Within r2SCAN+rVV10//rev-vdW-DF2, Si₂H₆(ads) → 2 SiH₃(ads) on Mo(110) with 7.1 preadsorbed F atoms per nm² (1.12 nm² cell) (remark: the same calculation in rev-vdW-DF2 missed its lab check on clean surfaces' barriers; the layer rearranges into a higher form than its reference, and a lower one may exist; an adsorbate has partly split; an adsorbed state may be short-lived; it may split as it lands; no saddle, and the path may rise further) is found to have a proposed-path barrier height above the adsorbed initial state of 0.41 eV. CH₂CH₂OH coadsorbed with acac on Ru(0001) (acac preadsorbed at 2.5 nm⁻²) (1.59 nm² cell, acac: acetylacetonate) was studied in rev-vdW-DF2 (remark: this method missed its lab check on clean surfaces), where its energy of formation from CH₄(g), H₂O(g) and H₂(g) equals 1.68 eV. Within rev-vdW-DF2, the Si₂H₆* → SiH₃SiH₂* + H* step on Si-terminated CoSi₂(111) at a 1,4-diisopropyl-1,4-diazabutadiene (iPr-dad) precoverage of 0.7 nm⁻² (1.49 nm² cell, iPr-dad: 1,4-diisopropyl-1,4-diazabutadiene) (remark: not checked against measurements) is found to have a ΔE of reaction with adsorbates at infinite separation of -1.06 eV. Within PBEsol ΔSCF on r2SCAN+rVV10 geometries, an O atom (in C9H21O3Ti; bonded to C and Ti; one of 2 alike) of the adsorbed product of the step O-H* + Ti(OiPr)4 → O-Ti(OiPr)3* + iPrOH on hydroxylated monoclinic HfO2(-111), with 2.3 terminal OH, 2.3 bridging OH and 2.3 H2O per nm² (coverage 0.76 per nm²) (remark: not checked against measurements; the product may have lower forms) is found to have a ΔBE of O 1s with respect to O bonded to C and Ti in isolated gas-phase titanium tetraisopropoxide of -0.56 eV. Interstitial K (Kᵢ) in copper oxide (Cu₂O) in Pn3̄m (in the lowest form on its migration path) was studied in DFT-r2SCAN (remark: a rival form or path lies close; not checked against measurements), where its relaxation volume in charge state +1 with the Fermi level at the valence band maximum equals 18.4 Å³ and its trace of the relaxation volume tensor for q = +1, E_F at the CBM equals 21.3 Å³. Within rev-vdW-DF2, the reaction Ti(CH3)Cl3* + AlH2* → Ti(CH3)Cl2* + AlH2Cl* on Al-terminated Al3Ti(110) (remark: this method missed its lab check) is found to have an activation energy relative to the separately adsorbed reactants of 0.36 eV. Within DFT-HSE06, a Hf atom (bonded to 8 O at 2.00 to 2.60 Å; 3.4 Å from the defect's centre; 3.0 Å into the amorphous HfO2 from the interface) at an O vacancy with added N (charge +5; 0.3 Å into the amorphous HfO2 from the interface) in a stack of all-amorphous HfO₂-on-InGa₃Zn₂O₈ stack (remark: one small model of the interface; includes a wider rearrangement of the stack; atoms move off their sites) is found to have a ground-state intrinsic atomic orbital (IAO) charge on the hafnium atom of 1.55 e. Within rev-vdW-DF2//r2SCAN+rVV10, the reaction O-W(NtBu)2(NMe2)* + H → O-W(NtBu)2* + HNMe2 (ligand's removal by a hydrogen atom; following O-H* + W(NtBu)2(NMe2)2 → O-W(NtBu)2(NMe2)* + HNMe2; the grafted W is bonded to one O of the surface) on α-cristobalite SiO₂(101) with a single-silanol density of 4.9 nm⁻² (1.63 nm² cell) (remark: not checked against measurements) is found to have a ΔE from infinitely separated reactants to infinitely separated products of -0.27 eV, a relative energy of the adsorbed product state before desorption (separated reactants = 0) of -1.67 eV and an E_des of the gas-phase product of 1.39 eV. an isolated In adatom on Pd(111) was studied in r2SCAN+rVV10 (remark: this method missed its lab check on barriers; the slab's magnetism may be an artefact), where its ΔE_hop, easy direction equals 0.105 eV. Ga on Al's site next to Si on Al's site in θ-Al2O3 in C2/m (charge 0, spin 1/2, on the Al site with 4 O at a mean 1.77 Å and the Al site with 4 O at a mean 1.77 Å, about C1 symmetry, nucleus: O with 1 Ga at 1.90 Å and 3 Al at 1.91 to 1.94 Å, 3.37 Å from the atom with the most spin) was studied in DD-PBE0 on HSE06 geometries (remark: this charge is never the stable one), where its isotropic hyperfine interaction with the oxygen-17 nucleus equals -79.8 MHz, its ¹⁷O dipolar hyperfine coupling T (A∥ = a_iso + 2T) equals -8.31 MHz, its ¹⁷O C_Q equals -1.70 MHz and its Voronoi spin population of the atom equals 0.059 electrons. Within optB88-vdW//rev-vdW-DF2, the elementary step SiH₂I₂* → SiHI₂* + H* on NbSi₂(101̄2) (Si termination) with N(CH₃)₂ pre-adsorbed at 3.9 per nm² (1.53 nm² cell) (remark: the same calculation in rev-vdW-DF2 missed its lab check on clean surfaces' barriers; an adsorbed state may be short-lived; it may split as it lands; the surface itself rearranges; the layer rearranges into a higher form than its reference, and a lower one may exist; only an estimate, as no saddle converged) is found to have a transition-state energy relative to the adsorbed reactant of 0.70 eV. Cleavage through a sheet of Rh on Ir sites in the (111) plane of Ir in Fm3̄m (3.91 Rh per nm² or 1 per 4 primitive cells of the plane, neutral cell, cut between atomic planes 2.22 Å apart) was studied in DFT-r2SCAN, where its unrelaxed cleavage energy at full separation equals 5.123 J/m². Within HSE06 on r2SCAN geometries, a Zn atom (bonded to 4 O; 3.84 Å from the defect) at an O vacancy holding one H (charge +1; as H on metal; the missing O was bonded to 2 Ga and 1 Zn; nearest metals Ga at 1.8 Å, Zn at 2.1 Å, Ga at 2.7 Å, Ga at 3.6 Å and Ga at 3.6 Å) in amorphous ternary oxide containing gallium and zinc in a mole ratio of 2 to 1 (remark: such values missed their lab check; a learned potential made the glass) is found to have a ⁶⁷Zn quadrupolar coupling constant C_Q of 28.2 MHz. Within DFT-r2SCAN, Mo replacing Al at the Σ5 (310) symmetric tilt boundary about [001] in the θ phase CuAl₂ (substituting for Al 1.3 Å from the boundary plane, one solute atom per 0.91 nm²) (remark: not checked against measurements) is found to have an E_seg vs. substitutional solute in bulk CuAl₂ (E_seg < 0: segregation favored) of -0.39 eV. An O atom (of a hydroxyl; neighbours Zn at 1.99 Å (which has 4 O), In at 2.35 Å (6 O), Zn at 2.42 Å (5 O); H at 0.968 Å; 0.97 Å from the defect) at interstitial H (charge -1; as a hydroxyl; nearest metals Zn at 2.4 Å, Zn at 2.7 Å, Zn at 2.7 Å, In at 2.8 Å and In at 2.9 Å) in amorphous In-Zn oxide (In:Zn = 1:3) was studied in LAK on r2SCAN geometries (remark: such values missed their lab check; a learned potential made the glass; it may ionize in a larger cell; metals trap two of the electrons, and in HSE06 such forms are almost never as stable as charge +1; includes a lasting rearrangement of the glass), where its C_Q(¹⁷O) equals -7.55 MHz and its η (EFG) equals 0.39. the reaction Mo(NH2)(PF3)2* → Mo(PF3)2* + NH2* on Mo/N-terminated β-Mo2N(001) was studied in r2SCAN+rVV10//rev-vdW-DF2 (remark: the same calculation in rev-vdW-DF2 missed its lab check), where its transition-state energy relative to the adsorbed reactant equals 0.92 eV. Co in P6₃/mmc (in uniaxial strain normal to (0001), lateral lattice held) was studied in DFT-PBEsol, where its strain energy at 1.2% tensile strain equals 2.2 meV/atom, its strain energy at 3% tensile strain equals 12.7 meV/atom, its strain energy at 6% tensile strain equals 46.6 meV/atom and its strain energy at 9% tensile strain equals 96.4 meV/atom. a single Mg adatom on 4H-SiC(0001), with one H on each top Si atom was studied in transition-state theory on HSE06//r2SCAN+rVV10 (remark: the same calculation in r2SCAN+rVV10 missed its lab check on barriers; a barrier under about 0.01 eV isn't resolved; the prefactor is assumed, and may be tenfold off; only a scale, as the barrier is under 3 kT), where its single-path hopping rate in the most favourable direction at 25 °C equals 5.3e+12 s⁻¹, its single-path hopping rate in the most favourable direction at 100 °C equals 6.9e+12 s⁻¹, its single-path hopping rate in the most favourable direction at 250 °C equals 1e+13 s⁻¹ and its single-path hopping rate in the most favourable direction at 400 °C equals 1.3e+13 s⁻¹. Within transition-state theory on rev-vdW-DF2//r2SCAN+rVV10, the reaction Si-H* + Fe(iPr-amd)2 → Si-Fe(iPr-amd)* + HiPr-amd (ligand exchange on a hydrogen-ended surface; iPr-amd = N,N'-diisopropylacetamidinato) on Si(100)-2×1 with both atoms of every dimer capped by a single H (1.18 nm² cell) (remark: not checked against measurements; crowded by its periodic images; the products lie above the transition state) is found to have a log10(k/s⁻¹) from the adsorbed state at 100 °C of 5.6, a log10(k/s⁻¹) from the adsorbed state at 200 °C of 7.0, a log10(k/s⁻¹) from the adsorbed state at 300 °C of 8.0 and a log10(k/s⁻¹) from the adsorbed state at 400 °C of 8.7. Within LDA + Kubo-Greenwood on PBEsol geometries, Ta₆₀Al₁₅N₂₅ (amorphous) (melt-quenched, atoms at rest) (remark: the same calculation in r2SCAN missed its lab check on glasses; a learned potential made the glass) is found to have a ρ_res of 198 uOhm cm. Within r2SCAN+rVV10, a lone Ta adatom at a square-microfaceted A step on Au(111) (remark: the adatom is metastable, as it's lower once it enters or rearranges the surface) is found to have an energy change for attachment to the step from the lower terrace, relative to the terrace site of -1.569 eV. Within DFT-r2SCAN, a vacancy on the Ge sublattice (V(Ge)) in hexagonal GeO₂ (net spin 0 μB at charge -2 and 1 μB at charge -3, in a metastable form at charge -2) (remark: a lower electronic state was found; one charge is never the lowest (negative U); an unsure charge correction; such values missed their lab check) is found to have a lattice relaxation energy in charge state -2, starting from the relaxed structure of charge state -3 of 3.22 eV. Within RPBE on r2SCAN geometries, Nb at the Ru position (Nb(Ru)) in RuAl intermetallic in Pm3̄m (rich limits set by the pure elements or spontaneous vacancies, ignoring other compounds) (remark: not checked against measurements) is found to have a solution energy of Nb under Ru-rich conditions, relative to bulk Nb of 0.62 eV and a solution energy of Nb under Al-rich conditions, relative to bulk Nb of -0.65 eV. gaseous ZrF4(NCMe) (name: (acetonitrile)tetrafluorozirconium) was studied in r2SCAN-D4//ωB97X-D3(BJ) (remark: not checked against measurements; the ion may have a lower form), where its adiabatic electron affinity including structural rearrangement of the anion equals 0.85 eV.